Computed values

r²SCAN predicts that a Zn atom (bonded to 4 O; 2.65 Å from the defect) at interstitial H (charge +1; as a hydroxyl; nearest metals Ga at 2.5 Å, Zn at 2.7 Å, Zn at 2.7 Å, In at 2.8 Å and Zn at 2.8 Å) in amorphous InGaZnO4 (cooled at 3 K/ps) (remark: not checked against measurements; a learned potential made the glass; without the cell's charged background, about 0.2 eV higher per unit of positive charge; with the core hole its sign may differ) has a Zn 1s binding energy shift without final-state effects, relative to the Zn average in the defect-free film of 0.18 eV and a Zn 1s binding energy shift in the initial-state approximation, relative to the same atom without the defect of 0.21 eV.